Calculated properties

Cs3CaHg2Br9 (P-3m1) was studied in r2SCAN+rVV10, where its mean Bader charge (Cs) equals 0.87 e, its mean Bader charge (Ca) equals 1.54 e, its mean Bader charge (Hg) equals 0.79 e and its mean Bader charge (Br) equals -0.64 e.

Within r²SCAN, Ca$_4$AlSn$_3$ (Pmm2, orthorhombic) is found to have a mean Bader charge (Ca) of 1.36 e, a mean Bader charge (Al) of -0.66 e and a mean Bader charge (Sn) of -1.59 e.

Y$_5$RuSi$_2$ (Pbam, orthorhombic) was studied in r²SCAN, where its mean Bader charge (Y) equals 1.47 e, its mean Bader charge (Ru) equals -2.75 e and its mean Bader charge (Si) equals -2.29 e.

Within r²SCAN, SmOs$_2$Si$_2$ (I4/mmm, tetragonal) is found to have a mean Bader charge (Sm) of 1.67 e, a mean Bader charge (Os) of -1.48 e and a mean Bader charge (Si) of 0.65 e.

Within r²SCAN, EuYPd$_2$ (Amm2, orthorhombic) is found to have a mean Bader charge (Eu) of 1.24 e, a mean Bader charge (Y) of 1.66 e and a mean Bader charge (Pd) of -1.45 e.

Within r²SCAN, Hf2Ti4C3S3 (C2/c) is found to have a mean Bader charge (Hf) of 1.91 e, a mean Bader charge (Ti) of 1.64 e, a mean Bader charge (C) of -2.12 e and a mean Bader charge (S) of -1.34 e.

VCr$_4$Mn$_5$ (P4/mmm, tetragonal) was studied in r²SCAN, where its mean Bader charge (V) equals 0.54 e, its mean Bader charge (Cr) equals 0.15 e and its mean Bader charge (Mn) equals -0.23 e.

Within r²SCAN, Ag$_8$TiSe$_6$ (Pmn2$_1$, orthorhombic) is found to have a mean Bader charge (Ag) of 0.31 e, a mean Bader charge (Ti) of 1.67 e and a mean Bader charge (Se) of -0.69 e.

Cs4Na2BiAs (P-6m2) was studied in r2SCAN+rVV10, where its mean Bader charge (Cs) equals 0.61 e, its mean Bader charge (Na) equals 0.75 e, its mean Bader charge (Bi) equals -1.94 e and its mean Bader charge (As) equals -1.98 e.

Ba$_2$RhPd$_3$Sb$_4$ (P$\bar{4}$m2, tetragonal) was studied in r²SCAN, where its mean Bader charge (Ba) equals 1.30 e, its mean Bader charge (Rh) equals -0.59 e, its mean Bader charge (Pd) equals -0.62 e and its mean Bader charge (Sb) equals -0.04 e.

CuZnF$_6$ (P$\bar{3}$1c, trigonal) was studied in r²SCAN, where its mean Bader charge (Cu) equals 1.83 e, its mean Bader charge (Zn) equals 1.69 e and its mean Bader charge (F) equals -0.59 e.

Within r²SCAN, Ho (R$\bar{3}$m, rhombohedral) is found to have a mean Bader charge (Ho) of 0.00 e.

Within r²SCAN, Co$_2$HfIn (P4/mmm, tetragonal) is found to have a mean Bader charge (Co) of -0.77 e, a mean Bader charge (Hf) of 1.43 e and a mean Bader charge (In) of 0.11 e.

Within r²SCAN, Ba$_3$Rh$_4$Sn$_4$ (I$\bar{4}$3m, cubic) is found to have a mean Bader charge (Ba) of 1.21 e, a mean Bader charge (Rh) of -0.80 e and a mean Bader charge (Sn) of -0.10 e.

Within r²SCAN, Ba3AgAu (P-1) is found to have a mean Bader charge (Ba) of 0.94 e, a mean Bader charge (Ag) of -1.19 e and a mean Bader charge (Au) of -1.63 e.

Within r²SCAN, Hf$_6$CoSb$_2$ (P$\bar{6}$2m, hexagonal) is found to have a mean Bader charge (Hf) of 0.97 e, a mean Bader charge (Co) of -2.20 e and a mean Bader charge (Sb) of -1.82 e.